At the M06-SX level, BeMgZn2S4 (space group P-42m, #111) (remark: doubtful: it includes the strain energy of another functional's geometry) shows an energy of mixing from BeZn3S4 and BeMg3S4 in the P-43m structure of 5.689 meV/atom.